Calculated properties

gas-phase ligand exchange Pt(CH3)2(cod) + AlH3 → PtH(CH3)(cod) + AlH2(CH3), cod: 1,5-cyclooctadiene
functional: ωB97X-D3(BJ)
Pt-H distance (new bond in the first product): 1.59 Å
Pt-H Mayer bond order (new bond in the first product): 0.92
Hirshfeld charge on the Pt in the first product: 0.27 e
Al-C distance (new bond in the second product): 1.95 Å
Al-C Mayer bond order (new bond in the second product): 1.07
Hirshfeld charge on the Al in the second product: 0.52 e